Rh₄Ni₃ in Cm / SevenNet-0 (machine-learned potential) (remark: without LO-TO splitting) / highest Γ-point phonon frequency: 241 cm^-1
ScAlBr6 in Fm-3m / GGA-PBEsol (remark: without LO-TO splitting) / highest Γ-point phonon frequency: 286 cm^-1